DFT results

- GeSb2SeTe3 [Cm], sheet, 1 layer: r2SCAN+rVV10 (remark: doubtful: it includes the strain energy of another functional's geometry) formation energy -0.09 eV/atom
- Ba2AgSb [Fm-3m]: PET-OMAD-S (machine-learned potential) formation energy -0.67 eV/atom
- Hf3TiSe8 [No. 12]: SevenNet-0 (machine-learned potential) (remark: doubtful: it includes the strain energy of another functional's geometry) formation energy -1.28 eV/atom
- Cd5SSe2Te2 [R3m]: PBE formation energy -0.53 eV/atom
- GeTiO3 [No. 148]: r2SCAN (remark: doubtful: it includes the strain energy of another functional's geometry) formation energy -2.47 eV/atom
- Mg5CdPb6O12 [No. 107]: r2SCAN+rVV10 formation energy -1.71 eV/atom
- sulvanite-type copper tantalum selenide: MACE-MPA-0 (machine-learned potential) formation energy -0.53 eV/atom
- PdNiSi2 [No. 11]: PBE formation energy -0.50 eV/atom